First-principles data

Calculations on ordered ZrPtGe0.5Si0.5 in R3m with GGA-PBEsol yield a shear modulus (Hill average) of 66.30 GPa, a Young's modulus (Hill average) of 175.2 GPa, an elastic constant C11 of 259.0 GPa, an elastic constant C12 of 120.2 GPa, an elastic constant C13 of 110.7 GPa and an elastic constant C33 of 269.0 GPa.

With GGA-PBEsol, we obtain for BaCu2Si in Pmmn a formation energy of -0.28 eV/atom.